DFT results

HSE06 run on Zn2SnO4 in No. 74 finished: calculated E_gap = 1.80 eV
SevenNet-l3i5 (machine-learned potential) run on NaBiTi2O6 in No. 25 finished: ΔH_f = -2.44 eV per atom